Compound, Space group, Theory, Result
BiPbCsCl6, P312, r2SCAN+rVV10 shifted to the HSE06 gap, direct absorption onset at α = 1 μm⁻¹ 4.73 eV; theoretical blueshift of the absorption onset from the bandgap 0.27 eV; direct absorption onset at α = 10 μm⁻¹ 4.95 eV; direct absorption coefficient at 589 nm 0.00 per μm; maximum theoretical PV efficiency for a 0.5-micrometer-thick absorber (direct absorption only) 0.0 %
CsMgRhCl6, P312, r2SCAN+rVV10 shifted to the HSE06 gap, direct absorption onset at α = 1 μm⁻¹ 3.66 eV; theoretical blueshift of the absorption onset from the bandgap 0.02 eV; direct absorption onset at α = 10 μm⁻¹ 3.74 eV; direct absorption coefficient at 589 nm 0.00 per μm; maximum theoretical PV efficiency for a 0.5-micrometer-thick absorber (direct absorption only) 0.7 %
molybdenum monophosphide, P-6m2, DFT (r2SCAN), imaginary dielectric function ε_2 (interband only) at 0.5 eV 2.6; imaginary dielectric function ε_2 (interband only) at 0.75 eV 5.0; imaginary dielectric function ε_2 (interband only) at 1 eV 9.4; imaginary dielectric function ε_2 (interband only) at 1.25 eV 8.5; imaginary dielectric function ε_2 (interband only) at 1.5 eV 8.6; imaginary dielectric function ε_2 (interband only) at 2 eV 19
K2ScUS4, P2/m, DFT (r2SCAN), nearest-neighbour Sc–S distance 2.65 angstrom; nearest-neighbour U–S distance 2.79 angstrom; nearest-neighbour K–S distance 3.12 angstrom
B6C, R-3m, DFT (r2SCAN), "abs. cross section per particle volume (small sphere in water, 400–700 nm) 10 μm²/μm³; abs. cross section per particle volume (small sphere in water, 700–1350 nm) 2.4 μm²/μm³"
HfCo2Si2, I4/mmm, DFT (r2SCAN), formation enthalpy -0.7 eV per atom
thallium(I) tellurite, P2_1/c, r2SCAN+rVV10, K/μ 1.93; longitudinal wave speed c_L 2.31 km/s; shear-wave speed c_s 1.28 km/s; average speed of sound 1.43 km/s; T_D 157 K; minimum phonon thermal conductivity 0.37 W/(m·K)
Cu2YLa3O8, P4mm, r2SCAN+U, distance to the convex hull 18 meV atom⁻¹; ρ 6.51 g/cc